Computed values

## CaCdLi4Sn2 in R-3m
revPBE results
N(E) within ~0.2 eV of E_F: 0.270 states/eV per atom